Computed values

compound; symmetry; case; theory; remark; result
initially bare wurtzite ZnO(10-10) slab with 6.0 adsorbed HF per nm²; -; periodic surface cell, 1.34 nm² in area; HSE06//r²SCAN+rVV10; a rebuilt layer, which a real surface needn't reach; modification-induced vacuum level shift, measured against the potential deep inside the slab 0.96 eV
the reaction AlFI2* → AlFI* + I* on Al-terminated Al3Ta(110); -; -; optB88-vdW//rev-vdW-DF2; the same calculation in rev-vdW-DF2 missed its lab check; "forward activation barrier from the adsorbed reactant 0.48 eV; TS energy vs. gas-phase reactant -2.15 eV"
polar orthorhombic (Pca21) Hf0.5Zr0.5O2 with Sn on 6.25% of the cation sites and uncompensated vacancies on 1.56% of the O sites; -; stress-free, one quasi-random Hf15Zr15Sn2O63 cell, single domain, axis 1 the long one and 3 along the polarization as counted from fluorite; PBEsol; not checked against measurements; "piezoelectric tensor element e33 -1.41 C/m2; piezoelectric tensor element e31 -1.83 C/m2; piezoelectric tensor element e32 -1.71 C/m2; piezoelectric tensor element e15 -0.30 C/m2; piezoelectric tensor element e24 0.68 C/m2"
the gas-phase ion-pair formation e⁻ + SnO(OH)2 → SnO(OH)⁺ (rearranged) + OH⁻ + e⁻; -; -; r²SCAN-D4//ωB97X-D3(BJ); not checked against measurements; thermochemical onset at 0 K 10.16 eV
wurtzite GaN; -; vacancy–F complex (v_Ga–F_i), charge +1, spin 3/2, about C3v symmetry, nucleus: Ga with 4 N at 1.94 to 1.96 Å, 4.71 Å from the atom with the most spin, mean of 6 alike; HSE06; "a state with opposed spins is lower; the ground state is unsure; the isotropic part lacks core polarization"; "Fermi contact term for ⁶⁹Ga 1.86 MHz; ⁶⁹Ga anisotropic hyperfine parameter b (A∥ = a + 2b) 0.70 MHz"
gaseous SiH(NsBu2); -; name: (di-sec-butylamido)hydridosilicon; B2GP-PLYP-D3(BJ)//ωB97X-D3(BJ); "not checked against measurements; more diffuse functions might bind the anion more"; "adiabatic electron affinity Eea 0.06 eV; anion VDE 0.18 eV"
N_O defect near the interface between amorphous Al2O3 and the amorphous InGaZnO4 beneath it; -; within non-crystalline InGaZnO4, 2.5 Å from interface no. 1; HISS; "one site in one model; includes a wider rearrangement of the stack; the same calculation in HSE06 missed its lab check"; Et − Ev (+1/-1), a-InGaZnO4 2.46 eV
HF2⁻-induced Ge–Ge cleavage of GeH(OH)2-GeH3 in water (cluster model for Ge); -; 1 M etchant, 3 more waters treated explicitly, associative channel; r²SCAN-D4/SMD//B3LYP-D4; this method missed its lab check; "ΔGRC relative to isolated reactants (T = 25 °C) 12.9 kJ mol⁻¹; G_rel of the 1st TS (forming Ge–F bond, 25 °C, zero at separated reactants) 41.2 kJ mol⁻¹; Gibbs free energy of the first intermediate (adduct) relative to the separated reactants at 25 °C 32.3 kJ mol⁻¹; ΔG(TS2, Ge–Ge cleavage) vs. separated reactants at 25 °C 111.3 kJ mol⁻¹; ΔG of the second intermediate vs. separated reactants (bond broken, new group bound to the center, 25 °C) 103.5 kJ mol⁻¹; TS3 Gibbs energy vs. free reactants (2 H transfers, 25 °C) 95.4 kJ mol⁻¹"
Pd; Fm-3m; H migration by the interstitial mechanism; r2SCAN; "this method missed its lab check on activation energies; run without spin, though r2SCAN would give the crystal moments"; "classical energy barrier to three-dimensional migration (no ZPE) 0.12 eV; Em (3D diffusion, with ZPE) 0.22 eV"
intermediate in the aqueous cleavage of the Si-O bond of Si(OH)3-OSiH3 (a cluster model of SiO2) by water (helped by ethylenediamine); -; "3 further explicit waters, etchant at 1 mol/L, associative path; at this point: adduct"; ωB97M-V/SMD//B3LYP-D4; -; "Wiberg bond order (WBO) of the silicon–oxygen bond to the leaving group 0.49; IAO net charge q(Si) of the central atom 1.85 e; intrinsic atomic orbital (IAO) charge of the departing oxygen -1.02 e"
an O dangling bond (backed by one Al) near the interface of amorphous Al2O3 on monolayer WSe2; -; 1.2 Å into the amorphous Al2O3 from interface 2; HSE06+D3(BJ); "one site in one model; one charge is only metastable; the glass itself may hold the carrier; not converged with the cell's size; this method missed its lab check; includes rebonding"; configuration coordinate displacement ΔQ for the +1/0 transition 11.9 amu^½ Å
a free-standing (110) film of 8 cation layers cut from monoclinic (P21/c) ZrO2; -; with 3 × (O replaced by 2 F) on each face per 39 Å² cell; r²SCAN on r²SCAN+rVV10 geometries; not checked against measurements; "specific surface energy (mean of both faces, relative to the crystal and free HF and H2O at 0 K) -0.90 J m-2; relative energy (references: monoclinic P21/c bulk, free HF and free H2O, 0 K) -271.8 meV per cation; reaction energy relative to the bare film per O replaced by 2 F, consuming HF and releasing H2O (negative if favorable) -1.921 eV; magnitude of the vacuum-level offset between the two faces 0.00 eV"